Calculated properties

Formula; Space group; Method; Valence spin splitting [meV]; Valence spin splitting coefficient α [eV Å]; Conduction spin splitting [meV]; Conduction spin splitting coefficient α [eV Å]
CsRh3S5; C2/m; r2SCAN+SOC; 0.00; 0.00; 0.00; 0.00
KLiHg₂Br₆; R-3; r2SCAN+SOC; 0.00; 0.00; 0.00; 0.00